Calculated properties

Q: What does DFT (r2SCAN) give for a Zn atom (bonded to 4 O at 1.93 to 2.05 Å) in non-crystalline InGaZnO4 (undefected host, quenched structure no. 8) (remark: such values missed their lab check; a learned potential made the glass)?
A: The ⁶⁷Zn quadrupole coupling C_Q (eQV_zz/h) is -23.1 MHz and the ηQ is 0.70.